DFT results

CaCuY2 in P4/mmm, neutral interstitial Y, 32-atom cell, from the pure elements
functional: DFT-PBEsol
defect formation energy: 1.64 eV

Sn3PtS4Se4 in Pm, neutral Sn vacancy (next to 2 S and 4 Se), 24-atom cell, from the pure elements
functional: SevenNet-l3i5+D3(BJ) (machine-learned potential)
defect formation energy: 3.52 eV

Cd2Mg3O8Zn3 in P3m1, neutral antisite Zn on the Mg sublattice (site 3 of 3), 48-atom cell, from the pure elements
functional: hybrid DFT (HSE06)
remark: doubtful: it includes the strain energy of another functional's geometry
defect formation energy: 2.36 eV

Au2PtZn in P4/mmm, neutral vacant Zn site, 32-atom cell, from the pure elements
functional: DFT-PBEsol
defect formation energy: 1.59 eV

CaCs2H4 in I4/mmm, neutral vacant H site (1-fold site), 35-atom cell, from the pure elements
functional: DFT-PBEsol
defect formation energy: 1.05 eV

CuMg2Sc2 in I4/mmm, neutral interstitial Mg, 25-atom cell, from the pure elements
functional: r2SCAN+rVV10
defect formation energy: 2.19 eV

NaAu3HfTe4 in P-43m, neutral Hf vacancy, 36-atom cell, from the pure elements
functional: DFT (r2SCAN)
defect formation energy: 4.55 eV

Ta3Sn in P4/mmm, neutral Ta vacancy (site 1 of 2), 32-atom cell, Sn-rich
functional: r2SCAN+SOC
defect formation energy: 2.38 eV

Ga4SiSr2Zn3 in P-4m2, neutral vacant Zn site (5-fold site), 30-atom cell, from the pure elements
functional: MACE-MPA-0 (machine-learned potential)
defect formation energy: 0.82 eV

As5Ga4In2P in P3m1, neutral antisite As on the Ga sublattice (site 3 of 4), 36-atom cell, from the pure elements
functional: DFT (r2SCAN)
defect formation energy: 2.18 eV

CdMgO4Zn2 in P-42m, neutral antisite Zn on the Mg sublattice, 32-atom cell, from the pure elements
functional: hybrid DFT (HSE06)
remark: doubtful: it includes the strain energy of another functional's geometry
defect formation energy: 2.41 eV

Hf3N8NbZr3 in R-3m, neutral interstitial Hf, 30-atom cell, from the pure elements
functional: SOGGA
remark: doubtful: it includes the strain energy of another functional's geometry
defect formation energy: -3.95 eV

BaNaO7ScSi2 in P21/m, neutral vacant O site (site 3 of 5), 24-atom cell, from the pure elements
functional: DFT (r2SCAN)
defect formation energy: 6.18 eV

PdRuV6 in Pm-3, neutral antisite vanadium on the Ru sublattice, 32-atom cell, from the pure elements
functional: PET-OMat-S (machine-learned potential)
defect formation energy: 0.82 eV

CrAl8 in I4/mmm, neutral Al vacancy (next to 10 Al and 2 Cr), 27-atom cell, Cr-rich
functional: DFT (r2SCAN)
defect formation energy: 0.81 eV

LaMg2Pt2 in P4/mmm, neutral vacant Mg site, 30-atom cell, from the pure elements
functional: PET-OMat-S (machine-learned potential)
defect formation energy: 1.25 eV

AlGa2Hf2 in Fdd2, neutral antisite Ga on the Al sublattice, 30-atom cell, from the pure elements
functional: AM05
remark: doubtful: it includes the strain energy of another functional's geometry
defect formation energy: -0.05 eV

GaIn5P6 in C222, neutral interstitial P, 24-atom cell, from the pure elements
functional: SOGGA
remark: doubtful: it includes the strain energy of another functional's geometry
defect formation energy: 2.72 eV

AgBa2Cu in R3m, neutral vacant Ba site (site 1 of 2), 28-atom cell, from the pure elements
functional: hybrid DFT (HSE06)
remark: doubtful: it includes the strain energy of another functional's geometry
defect formation energy: 1.71 eV

In3Te3Y10 in P-62m, neutral vacant In site, 32-atom cell, from the pure elements
functional: PET-OMat-S (machine-learned potential)
defect formation energy: 2.34 eV

CIn2OY6 in Fm-3m, neutral interstitial C, 30-atom cell, from the pure elements
functional: DFT-PBEsol
defect formation energy: 0.94 eV

Hf3ZrO8 in Amm2, neutral O vacancy (site 5 of 6), 24-atom cell, from the pure elements
functional: r2SCAN+rVV10
defect formation energy: 6.66 eV

CSb2Sc2Y2 in I4/mmm, neutral vacant C site, 35-atom cell, from the pure elements
functional: hybrid DFT (HSE06)
remark: doubtful: it includes the strain energy of another functional's geometry
defect formation energy: 1.86 eV

Bi2Sb2Sc2Te9, neutral antisite Sb on the Sc sublattice (site 1 of 2) in a sheet, 30-atom cell, from the pure elements
functional: PET-MAD-S 1.6 (machine-learned potential)
defect formation energy: 3.30 eV

LiMnO5P in P-1, neutral vacant Mn site (site 2 of 2), 32-atom cell, from the pure elements
functional: MS2
remark: doubtful: it includes the strain energy of another functional's geometry
defect formation energy: 11.25 eV

Al3As5Ga3P in P1, neutral vacant As site (site 1 of 5), 24-atom cell, from the pure elements
functional: DFT (LDA)
remark: doubtful: it includes the strain energy of another functional's geometry
defect formation energy: 3.35 eV

filled beta-Mn-type Mo3NNi2, neutral vacant N site, 24-atom cell, from the pure elements
functional: vdW-DF3-opt2
remark: doubtful: it includes the strain energy of another functional's geometry
defect formation energy: 2.47 eV

Ca2Cu3Ge in P63/mmc, neutral vacant Ca site, 36-atom cell, from the pure elements
functional: DFT-PBEsol
defect formation energy: 1.28 eV

Ba2Pd3AuSn4 in P-4m2, neutral Sn vacancy (site 2 of 3), 30-atom cell, from the pure elements
functional: PET-OMat-S (machine-learned potential)
defect formation energy: 1.53 eV

AgCl6KRu in P312, neutral He interstitial defect, 27-atom cell, from the pure elements
functional: DFT-PBEsol
defect formation energy: 0.07 eV

PtPd5As in P4/mmm, neutral Pd vacancy (11-fold site), 28-atom cell, from the pure elements
functional: DFT-PBEsol
defect formation energy: 1.22 eV

SrCeN2 in R-3m, neutral H interstitial, 28-atom cell, from the pure elements
functional: hybrid DFT (HSE06)
remark: doubtful: it includes the strain energy of another functional's geometry
defect formation energy: 0.66 eV